Computed values

| compound | case | functional | remark | initial-state chemical shift of the Cu 2p binding energy with respect to the defect-free host, averaged over 2 atoms located 3.7 Å from the center of the defect [eV] | defect-induced change in the 2p binding energy of one copper atom 3.9 Å from the center of the defect (initial-state model, relative to the perfect crystal) [eV] | initial-state chemical shift of the Cu 2p binding energy with respect to the defect-free host, averaged over 2 atoms located 4.0 Å from the center of the defect [eV] | defect-induced change in the 2p binding energy of one copper atom 4.3 Å from the center of the defect (initial-state model, relative to the perfect crystal) [eV] | defect-induced change in the 2p binding energy of one copper atom 4.6 Å from the center of the defect (initial-state model, relative to the perfect crystal) [eV] |
|---|---|---|---|---|---|---|---|---|
| cuprite (copper(I) oxide) | Cl(O)–Zn(Cu) complex, net charge 0 e | r2SCAN meta-GGA | such values missed their lab check, which had only other elements | 0.07 | -0.20 | -0.53 | 0.12 | 0.15 |